Simulation summary

LaAu2Si2 (lanthanum gold silicide) in I4/mmm; r2SCAN meta-GGA (remark: without LO-TO splitting); ω_max(Γ) 416 1/cm
ordered Ge1.5Si1.5C in R3m; HSE06 hybrid DFT; density of states within about 0.2 eV of the Fermi energy 0.100 states/eV per atom
Na2AsPS4 in P1, +1% uniaxial strain along [001]; HSE06 hybrid DFT; theoretical E_g 2.38 eV
La3YSe8 in Cm; DFT (PBEsol); crystal density 5.678 g/cc; average nearest-neighbor distance 2.758 angstrom; lattice constant a 16.28 angstrom; cell parameter along the b axis 5.285 angstrom; lattice parameter c 8.239 angstrom; conventional-cell β 110.2 °